Calculated properties

SevenNet-l3i5 (machine-learned potential) run on Ga8Pb [I4/mmm] finished: lowest zone-center optical phonon frequency (negative if imaginary) = -31.75 cm-1
MACE-MPA-0 (machine-learned potential) run on InAl5AsSb5 [P3m1] finished: lowest zone-center optical phonon frequency (negative if imaginary) = 27.62 cm-1
DFT-PBEsol run on Hg2Zn5S7 [R3m] finished: lowest zone-center optical phonon frequency (negative if imaginary) = 19.56 cm-1
MACE-MPA-0 (machine-learned potential) run on NiPd3InSn [P3m1] finished: lowest zone-center optical phonon frequency (negative if imaginary) = 50.85 cm-1
PET-OMAD-S (machine-learned potential) run on Ga3NBi2 [P4/mmm] finished: lowest zone-center optical phonon frequency (negative if imaginary) = -288.6 cm-1
DFT-PBEsol run on CaSn2Bi2 [R-3m] finished: lowest zone-center optical phonon frequency (negative if imaginary) = 48.97 cm-1
DFT-r2SCAN run on C4H14Cl2CoN2O6 [P2_1/c] finished: lowest zone-center optical phonon frequency (negative if imaginary) = 48.35 cm-1
vdW-DF2 run on HfSeBr2 [R3m] finished: lowest zone-center optical phonon frequency (negative if imaginary) = 76.20 cm-1
DFT-HSE06 run on Zr2ZnAl [Pmmm] finished: lowest zone-center optical phonon frequency (negative if imaginary) = 119.4 cm-1
DFT (LDA) run on InAl2Sb3 [Imm2], +1.5% shear strain between [010] and [100] finished: lowest zone-center optical phonon frequency (negative if imaginary) = 49.97 cm-1
r2SCAN+D3(BJ) run on C4F6 [R-3m] finished: lowest zone-center optical phonon frequency (negative if imaginary) = -47.32 cm-1
PET-OMat-S (machine-learned potential) run on MoRuCo4 [F-43m] finished: lowest zone-center optical phonon frequency (negative if imaginary) = 75.55 cm-1